First-principles data

gaseous FeS⁺, sextet, cation of: iron monosulfide; ωB97X-D3(BJ) (remark: a ground state's spin is unsure); Fe-S distance 2.030 Å
gaseous FeS, name: iron monosulfide; ωB97X-D3(BJ); Fe-S distance 2.001 Å
gaseous FeS2, name: iron disulfide; ωB97X-D3(BJ) (remark: a ground state's spin is unsure); Fe-S distance (center to ligand) 2.163 Å; S-Fe-S angle 180 degrees